DFT results

OH-terminated amorphous SiO2 (4.1 OH nm⁻²), reaction C6H4N3* + H* → benzotriazole at a full inhibitor layer of benzotriazole (bound by benzotriazole + OH* → C6H4N3* + H2O; 2.1 per nm²), 1.45 nm² surface unit cell by r2SCAN+rVV10 (remark: this method missed its lab check on layers' densities and losses; one patch of a glass that a learned potential made; the saddle covers only part of the step; the slab has a lower form) => activation barrier 1.81 eV
Si(100)-(2×1), with one F on each dimer atom, etch step (*Si)2(*SiF)Si• + CH3Cl(g) → (*Si)2(*SiF)SiCl + CH3(g) (the dangling bond taking Cl from CH3Cl), 1.18 nm² cell by HSE06-D3(BJ)//r2SCAN+rVV10 with a ωB97M-V cluster correction (remark: r2SCAN+rVV10 missed its lab check on barriers; semilocal DFT tends to lower or remove radicals' barriers) => activation barrier (from the adsorbed state) 0.59 eV, transition-state energy (relative to the separated reactants) 0.23 eV, reverse barrier (from the adsorbed products) 0.81 eV, overall barrier (largest rise from any state to a later one, desorption included) 0.59 eV